Experiment gives S (octahedral (orthorhombic), Fddd) a density of 2.07 g/cm³ (273 K). We ran r2SCAN+D3(BJ) on S [I4/mmm] and found that its unit-cell parameter a is 3.048 angstrom, its lattice parameter c is 9.493 angstrom, its volumetric mass density is 2.414 g/cm3 and its average nearest-neighbour interatomic distance is 1.879 angstrom.
When monoclinic In2Ga2ZnCuO8 [Pm] (under uniaxial strain of -2% in the [010] direction) is calculated with r²SCAN, the V/N is 11.6 Å³ per atom.